Calculated properties

Calculations on the gas-phase dissociation HfCl4(C2H4)⁺ (in loosely held pieces) → HfCl4 + C2H4⁺ with ωB97M-V//ωB97X-D3(BJ) (remark: not checked against measurements; DFT may falsely share the charge between the ion's pieces) yield an E_diss at 0 K of 0.67 eV.
With ωB97M-V//ωB97X-D3(BJ), we obtain for the SnH2Cl⁺ + Cl dissociation pathway of isolated SnH2Cl2⁺ (remark: not checked against measurements) an E_diss at 0 K of 1.05 eV.
Calculations on the gas-phase dissociation TiCl2(NEt2)⁺ (rearranged) → TiCl2 + NEt2⁺ (rearranged) with ωB97M-V//ωB97X-D3(BJ) (remark: not checked against measurements) yield an E_diss at 0 K of 0.96 eV.
Calculations on the gas-phase dissociation InCl2(dmae)⁻ → InCl2⁻ + dmae (dmae: 2-dimethylaminoethoxo) with ωB97M-V//ωB97X-D3(BJ) (remark: not checked against measurements) yield an E_diss at 0 K of 1.94 eV.
With ωB97M-V//ωB97X-D3(BJ), we obtain for the gas-phase dissociation SnH2Me2⁺ → SnH2Me + CH3⁺ (remark: not checked against measurements) an E_diss at 0 K of 3.54 eV.
With ωB97M-V//ωB97X-D3(BJ), we obtain for the gas-phase dissociation Mo(allyl)(CO)⁻ → Mo(CO) + allyl⁻ (remark: not checked against measurements; a ground state's spin is unsure) an E_diss at 0 K of 3.26 eV.
With ωB97M-V//ωB97X-D3(BJ), we obtain for the gas-phase dissociation Hf(NMe2)3⁻ → Hf(NMe2)2⁻ + NMe2 (remark: not checked against measurements; more diffuse functions might bind the anion more) an E_diss at 0 K of 3.83 eV.
With ωB97M-V//ωB97X-D3(BJ), we obtain for the gas-phase dissociation Cu(PMe3)⁻ (in loosely held pieces) → Cu⁻ + PMe3 (remark: not checked against measurements) an E_diss at 0 K of 0.27 eV.
Calculations on anion dissociation (InClI⁻ → InCl + I⁻, gas phase) with ωB97M-V//ωB97X-D3(BJ) (remark: not checked against measurements) yield an E_diss at 0 K of 1.14 eV.
With ωB97M-V//ωB97X-D3(BJ), we obtain for the gas-phase dissociation Nb(NtBu)Cl2⁻ → Nb(NtBu)Cl⁻ + Cl (remark: not checked against measurements; a ground state's spin is unsure) an E_diss at 0 K of 5.24 eV.
Calculations on the Ti(OH)⁺ + O dissociation pathway of isolated TiO(OH)⁺ with ωB97M-V//ωB97X-D3(BJ) (remark: not checked against measurements; unsure, as CCSD(T) disagrees) yield an E_diss at 0 K of 5.94 eV.
Calculations on the gas-phase dissociation HfCpMe3⁻ → HfMe3 + Cp⁻ with ωB97M-V//ωB97X-D3(BJ) (remark: not checked against measurements; the ion is at best metastable) yield an E_diss at 0 K of 2.71 eV.
Calculations on the gas-phase dissociation Ge(OH)4⁻ → Ge(OH)3⁻ + OH with ωB97M-V//ωB97X-D3(BJ) (remark: not checked against measurements) yield an E_diss at 0 K of 1.88 eV.
Calculations on removal of one neutral chlorine atom from gaseous WHCl4⁻ to leave WHCl3⁻ with ωB97M-V//ωB97X-D3(BJ) (remark: not checked against measurements) yield an E_diss at 0 K of 4.11 eV.
With ωB97M-V//ωB97X-D3(BJ), we obtain for removal of one neutral oxygen atom from gaseous OsOF⁻ to leave OsF⁻ (remark: not checked against measurements) an E_diss at 0 K of 6.90 eV.
With ωB97M-V//ωB97X-D3(BJ), we obtain for the gas-phase dissociation MgI2⁻ → MgI⁻ + I (remark: not checked against measurements) an E_diss at 0 K of 2.77 eV.
Calculations on the gas-phase dissociation SiMe2(vinyl)⁻ → SiMe2 + C2H3⁻ with ωB97M-V//ωB97X-D3(BJ) (remark: not checked against measurements) yield an E_diss at 0 K of 3.35 eV.
With ωB97M-V//ωB97X-D3(BJ), we obtain for the gas-phase dissociation B(OEt)3⁺ → B(OEt)2⁺ + OEt (remark: not checked against measurements; a structure keeps a stray imaginary mode) an E_diss at 0 K of 1.72 eV.
Calculations on the gas-phase dissociation HfEtCl⁺ (rearranged) → HfEt⁺ (rearranged) + Cl with ωB97M-V//ωB97X-D3(BJ) (remark: not checked against measurements; spin-contaminated) yield an E_diss at 0 K of 4.87 eV.
Calculations on the gas-phase dissociation TiCl3(OtBu)⁻ → TiCl2(OtBu) + Cl⁻ with ωB97M-V//ωB97X-D3(BJ) (remark: not checked against measurements) yield an E_diss at 0 K of 2.63 eV.
With ωB97M-V//ωB97X-D3(BJ), we obtain for removal of one neutral chlorine atom from gaseous NbCl5(OH2)⁻ to leave NbCl4(OH2)⁻ (remark: not checked against measurements) an E_diss at 0 K of 3.47 eV.
With ωB97M-V//ωB97X-D3(BJ), we obtain for the gas-phase dissociation SiFBr2I⁺ → SiFBrI⁺ + Br (remark: not checked against measurements) an E_diss at 0 K of 1.64 eV.
Calculations on the gas-phase dissociation BMe2(OiPr)⁺ → BMe(OiPr)⁺ + CH3 with ωB97M-V//ωB97X-D3(BJ) (remark: not checked against measurements) yield an E_diss at 0 K of 0.36 eV.
Calculations on the gas-phase fragmentation Ti(OH)⁺ → OH⁺ + Ti with ωB97M-V//ωB97X-D3(BJ) (remark: not checked against measurements; a ground state's spin is unsure) yield an E_diss at 0 K of 11.00 eV.
Calculations on the gas-phase dissociation SnCl2(SMe2)⁻ (in loosely held pieces) → SnCl2⁻ + Me2S with ωB97M-V//ωB97X-D3(BJ) (remark: not checked against measurements) yield an E_diss at 0 K of 0.35 eV.
Calculations on the gas-phase dissociation Te(OH)(OMe)⁻ → Te(OMe)⁻ + OH with ωB97M-V//ωB97X-D3(BJ) (remark: not checked against measurements) yield an E_diss at 0 K of 2.04 eV.
Calculations on the gas-phase dissociation BCl2(acac)⁻ → BCl(acac)⁻ + Cl (acac: acetylacetonato) with ωB97M-V//ωB97X-D3(BJ) (remark: not checked against measurements) yield an E_diss at 0 K of 4.43 eV.
With ωB97M-V//ωB97X-D3(BJ), we obtain for the gas-phase dissociation Ti(NMe2)3⁻ → Ti(NMe2)2 + NMe2⁻ (remark: not checked against measurements; a ground state's spin is unsure) an E_diss at 0 K of 3.14 eV.
With ωB97M-V//ωB97X-D3(BJ), we obtain for loss of PF3 from gas-phase Fe(PF3)2⁺ to form Fe(PF3)⁺ (remark: not checked against measurements) an E_diss at 0 K of 1.23 eV.
With ωB97M-V//ωB97X-D3(BJ), we obtain for the gas-phase dissociation MoCl3(OtBu)⁺ → MoCl2(OtBu) + Cl⁺ (remark: not checked against measurements) an E_diss at 0 K of 8.45 eV.
Calculations on the gas-phase dissociation AlMe2(NMe2)⁺ → AlMe2 + NMe2⁺ with ωB97M-V//ωB97X-D3(BJ) (remark: not checked against measurements; a ground state's spin is unsure; the ion is taken intact, though it has a lower isomer) yield an E_diss at 0 K of 5.26 eV.
With ωB97M-V//ωB97X-D3(BJ), we obtain for the gas-phase dissociation GeCl2(OMe2)⁺ → GeCl2⁺ + Me2O (remark: not checked against measurements) an E_diss at 0 K of 2.12 eV.